Computed values

Compound  Space group  Theory  Heat of formation [eV per atom]
CeGdSi2I2  P3m1  r2SCAN+rVV10  -1.17